formula; symmetry; case; method; remark; result
RbNbAsO₅Cl; P4/nmm, no. 129; neutral Cl monovacancy (V_Cl), 36-atom cell; r2SCAN meta-GGA; -; total magnetic moment per cell 1 μ_B
PbO; P4/nmm, no. 129; substitutional Ta impurity at the Pb site (Ta_Pb), 12.5% Ta; rVV10; -; "lattice parameter a 4.091 Å; c lattice constant 4.849 Å; average distance from the impurity site to the 4 nearest atoms 1.963 Å; volumetric strain based on volume per atom -2.383 %"
ScZrIrAg(110); F4̄3m, no. 216; 4.7 Å film; r²SCAN+SOC; -; theoretical bandgap energy 0.00 eV
Ru2CoCuAl4; P4mm; -; PET-OMat-S (machine-learned potential); -; bulk modulus B_0 161 GPa
CaAu2In; P63/mmc; (10-10) surface, 4.1 Å film; GGA-PBEsol; doubtful; work function φ 3.62 eV
NbO; Pm3̄m, no. 221; substitutional C impurity at the O site (C_O), 1 in 12; SevenNet-l3i5 (machine-learned potential); -; ΔE_sub 4.22 eV
Zr₄AuGe; P4/mcc, no. 124; substitutional Al impurity at the Ge site (Al_Ge), 1 in 4; BEEF-vdW; -; near-Fermi-level density of states (DOS, window half-width ≈ 0.4 eV) 1.053 states/eV per atom
BS₂; P2₁/c, no. 14; substitutional Si impurity at the B site (Si_B) (site 1 of 2), 1 in 16; rVV10; -; "total magnetic moment per cell 1 μ_B; maximum spin magnetic moment on a single atom 0.126 μ_B"